[r2SCAN ΔSCF on r2SCAN+rVV10 geometries] CoSi₂(111) (bare, Si-Co-Si termination), surface Co atom (bonded to 7 Si, and to Si of the adsorbate; 0.4 Å below the adsorbate-free surface's top heavy atom) beside reacted SiH3(NiPr2) (split into C6H16NSi (on Co and Si) and H (on Co and Si)), coverage = 0.91/nm2 (remark: its lab check passed, but had no case like this; other products may be lower): core-level Co 2p3/2 binding-energy shift (relative to the substrate's own line) = 0.14 eV, initial-state part of the Co 2p3/2 shift (relative to the substrate's own line) = 0.22 eV, final-state (screening) part of the Co 2p3/2 shift (relative to the substrate's own line) = -0.08 eV
[PBEsol ΔSCF on r2SCAN+rVV10 geometries] Co(0001) (clean surface), surface Co atom (bonded to 9 Co, and to 2 C of the adsorbate; 0.1 Å above the adsorbate-free surface's top heavy atom) beside intact adsorbed hexafluorobutadiene, coverage = 1.19/nm2 (remark: its lab check passed, but had no case like this; about the mean of a spin-split line): core-level Co 2p3/2 binding-energy shift (relative to the substrate's own line) = 0.14 eV